Compound; Space group; Case; Theory; Remark; Result
MnCo2Sn; Fm-3m; +3% uniaxial strain along [110]; GGA-PBEsol; -; lowest optical phonon at the zone centre (negative if imaginary) 188.6 cm⁻¹
MgCd4S2Se3; R3m; [0001] axis strained uniaxially by -3%; GGA-PBEsol; without LO-TO splitting; highest zone-center phonon frequency 314 cm-1
Sc3RuPt2; P4/mmm; -; GGA-PBEsol; -; "elastic constant C33 250.0 GPa; elastic constant C44 60.16 GPa; Drude plasma energy (mean over directions) 4.866 eV; Drude plasma energy (in the basal plane) 5.269 eV; Drude plasma energy (along c) 3.936 eV; resistivity times mean free path, ρλ (mean over directions) 14.35 10⁻¹⁶ Ω m²"
tellurium(IV) oxide (TeO2); Pmc2_1; -; HSE06+D3; -; lowest optical phonon at the zone centre (negative if imaginary) -40.31 cm⁻¹
Ni3SbSn2; P6/mmm; -; HISS; -; density of states within about 0.2 eV of the Fermi level 0.430 states/eV per atom
chalcopyrite zinc tin nitride; I-42d; -; evGW0@r2SCAN; -; calculated smallest direct gap 0.972 eV
β-As2Te3; R-3m; -0.8% biaxial strain in the (0001) plane; BEEF-vdW; -; "energy relative to the unstrained cell 0.924 meV/atom; mean in-plane stress, positive in tension -0.622 GPa"
ZrAuGa; F-43m; -; PET-OMat-S (machine-learned potential); -; lowest optical phonon at the zone centre (negative if imaginary) 160.2 cm⁻¹
Mg3RuNi2In3; P-62m; -; r2SCAN+rVV10; -; calculated band gap 0.0 eV
Ti4CoAg; P4/mmm; -; SevenNet-l3i5 (machine-learned potential); -; "elastic constant C44 48.80 GPa; Poisson's ratio (Hill average) 0.387; longitudinal speed of sound in a polycrystal 5.462 km/s; transverse speed of sound in a polycrystal 2.344 km/s; elastic Debye temperature 313.7 K"
CdZn6Te7; R3m; -; r2SCAN+D4; doubtful: it includes the strain energy of another functional's geometry; formation energy -0.5 eV/atom
BaScLiSSe2; Cmcm; (100) in-plane biaxial strain of +2%, no out-of-plane cell relaxation; r2SCAN+D3(BJ)-ATM; -; "energy relative to the unstrained cell 7.312 meV/atom; mean in-plane stress, positive in tension 2.411 GPa"